1. ordered Mg₀.₅Zn₀.₅O(010) surface (space group C2/m, #12), thickness t = 7.5 Å: DFT (r2SCAN) CBM depth below vacuum 3.56 eV
2. SnGe3I8 (space group R-3m), sheet, 3 layers: r2SCAN+rVV10 CBM depth below vacuum 3.83 eV
3. InAl2Sb3 (space group P3m1), (11-20) surface, 4.4 Å film: HSEsol CBM depth below vacuum 3.58 eV
4. Ge2SSe (space group P21/m), sheet, 4 layers: DFT (r2SCAN) CBM depth below vacuum 3.65 eV
5. ordered In₀.₅Ga₀.₅Sb(112̄0) surface (space group P3m1, #156), thickness t = 6.7 Å: DFT (PBEsol) CBM depth below vacuum 4.45 eV
6. SiO2, (110) film, about 12 Å thick, with S for the outermost O: PBE0@PBE CBM depth below vacuum 3.12 eV
7. Ge2SeTe (space group P21/m), sheet, 2 layers: PBE0@PBE (remark: doubtful: the cells may differ in a second way, such as a distortion that only some of them made, so their differences needn't come from the stated change) CBM depth below vacuum 3.37 eV
8. Al₂O₃, (100) surface slab, thickness ≈ 12 Å, Sc substituted for the outermost Al: DFT (PBE) CBM depth below vacuum 2.16 eV